Calculated properties

At the DFT-PBEsol level, the nickel germanide NiGe (space group Pnma) (at the lattice parameters of PtGe) shows a mean distance to the nearest neighbour of 2.428 Å and a mean distance from the Ni site to its 10 nearest neighbours of 2.735 Å. At the DFT-PBE level, Li4Cl3Br (space group Cmmm) (-3% uniaxial strain along [100], other dimensions held) shows a mean distance to the nearest neighbour of 2.569 Å, a shortest distance from Cl to its first shell of neighbours of 2.536 Å and a longest distance from Cl to its first shell of neighbours of 2.619 Å. According to DFT-PBEsol, intermetallic GaNi2Cu (space group Fm-3m) (at the lattice parameters of TiNi2Cu) has a mean distance to the nearest neighbour of 2.483 Å and a mean distance from the Ga site to its 8 nearest neighbours of 2.483 Å. According to rev-vdW-DF2, the tin iron niobium oxide Sn2FeNbO6 (space group Pmm2) (+1.6% axial strain along [010] at fixed cross-section) has a mean distance to the nearest neighbour of 1.967 Å, a shortest distance from Sn to its first shell of neighbours of 2.216 Å and a longest distance from Sn to its first shell of neighbours of 2.682 Å. At the PBE+D3(BJ) level, HfSSe (space group P3m1) ((0001) plane strained biaxially by +3%, remaining dimensions unchanged) shows a mean distance to the nearest neighbour of 2.608 Å, a shortest distance from Hf to its first shell of neighbours of 2.564 Å and a longest distance from Hf to its first shell of neighbours of 2.697 Å. According to DFT-PBE, FePtSi4 (space group R-3m) (on the lattice of FeNiSi4) has a mean distance to the nearest neighbour of 2.248 Å and a mean distance from the Pt site to its 8 nearest neighbours of 2.419 Å. According to DFT-PBE, SnGe2Si3N8 (space group Pm) (+2% uniaxial strain along [001], other dimensions held) has a mean distance to the nearest neighbour of 1.797 Å, a shortest distance from Ge to its first shell of neighbours of 1.834 Å and a longest distance from Ge to its first shell of neighbours of 1.894 Å. According to DFT-PBEsol, a two-dimensional crystal of niobium sulfide NbS2 (biaxially strained in plane by +1.5%) has a mean distance to the nearest neighbour of 2.470 Å, a height between the outermost atoms of 3.039 Å, a shortest distance from Nb to its first shell of neighbours of 2.470 Å and a longest distance from Nb to its first shell of neighbours of 2.470 Å. At the DFT-PBEsol level, CdZnMn4O8 (space group F222) (+3% biaxial strain in the (001) plane, other dimensions held) shows a mean distance to the nearest neighbour of 1.950 Å, a shortest distance from O to its first shell of neighbours of 1.923 Å and a longest distance from O to its first shell of neighbours of 2.231 Å. According to DFT-PBE, Hf2CSi (space group R-3m) (shear strain of +2.25% between the [11-20] and [0001] directions) has a mean distance to the nearest neighbour of 2.401 Å, a shortest distance from C to its first shell of neighbours of 2.280 Å and a longest distance from C to its first shell of neighbours of 2.288 Å. At the DFT (LDA) level, a sheet of SnCdSSe shows a mean distance to the nearest neighbour of 2.540 Å, a height between the outermost atoms of 2.689 Å, a lattice constant a of 4.106 Å and a lattice constant b of 4.198 Å. At the PBE+D3(BJ) level, the gallium aluminum selenide Ga5Al3Se8 (space group P3m1) ((0001) plane strained biaxially by +3%, remaining dimensions unchanged) shows a mean distance to the nearest neighbour of 2.497 Å, a shortest distance from Ga to its first shell of neighbours of 2.462 Å and a longest distance from Ga to its first shell of neighbours of 2.518 Å. At the DFT (LDA) level, a sheet of CuGaAsCl shows a mean distance to the nearest neighbour of 2.379 Å, a height between the outermost atoms of 3.518 Å, a lattice constant a of 3.966 Å and a mean distance from the Ga site to its 7 nearest neighbours of 2.819 Å. At the DFT-PBEsol level, Si9C (space group Imm2) (shear strain of +2.25% between the [001] and [010] directions) shows a mean distance to the nearest neighbour of 2.173 Å, a shortest distance from C to its first shell of neighbours of 1.911 Å and a longest distance from C to its first shell of neighbours of 2.083 Å. At the DFT-PBEsol level, a two-dimensional crystal of indium aluminum oxide InAlO3 shows a mean distance to the nearest neighbour of 1.970 Å, a height between the outermost atoms of 4.808 Å, a lattice constant a of 3.103 Å and a mean distance from the In site to its 4 nearest neighbours of 2.033 Å. According to DFT-r2SCAN, the tantalum niobium nitride TaNb2N3 (space group Pmn2_1) ((001) plane strained biaxially by +1.6%, remaining dimensions unchanged) has a mean distance to the nearest neighbour of 2.241 Å, a shortest distance from Nb to its first shell of neighbours of 2.241 Å and a longest distance from Nb to its first shell of neighbours of 2.265 Å.